{"formula": "AlLaO6P2", "sg": "R-3m, #166", "case": "at a pressure of 5 GPa", "xc": "r2SCAN+D4", "remark": "doubtful", "electron band mass [m_0]": 5.42}
{"formula": "CdCl2H8N4", "sg": "C2/m, #12", "xc": "PBEsol+D3", "electron band mass [m_0]": 0.86}
{"formula": "HfMgO5Ti", "sg": "Cmc2_1, #36", "xc": "r2SCAN", "remark": "doubtful", "electron band mass [m_0]": 2.64}
{"formula": "tetragonal CaO3Ti", "sg": "I4/mcm, #140", "xc": "GLLB-SC", "remark": "doubtful", "electron band mass [m_0]": 0.95}
{"formula": "LuO4Ta", "sg": "Cmc2_1, #36", "xc": "PBEsol", "electron band mass [m_0]": 1.70}
{"formula": "β-acetonitrile (C2H3N)", "case": "at a pressure of 3 GPa", "xc": "rVV10", "electron band mass [m_0]": 0.99}
{"formula": "Br6K2LiSc", "sg": "P4/mbm, #127", "xc": "mTASK", "electron band mass [m_0]": 0.83}
{"formula": "Cu2LuO2ScSe2", "sg": "P4mm, #99", "xc": "PBEsol", "remark": "doubtful", "electron band mass [m_0]": 0.22}
{"formula": "MgCdGe2O4", "sg": "Pmm2", "xc": "r2SCAN+rVV10", "remark": "doubtful", "electron band mass [m_0]": 1.21}
{"formula": "Br4C2", "sg": "P2_1/c, #14", "case": "at a pressure of 2 GPa", "xc": "rev-vdW-DF2", "electron band mass [m_0]": 1.19}
{"formula": "C3H6N8", "sg": "P-1, #2", "case": "at a pressure of 0.5 GPa", "xc": "HSEsol", "electron band mass [m_0]": 3.62}
{"formula": "Al2N5Sc2Y", "sg": "C2/m, #12", "case": "(001) biaxial strain, ε = +0.5%", "xc": "PBEsol", "remark": "doubtful", "electron band mass [m_0]": 0.36}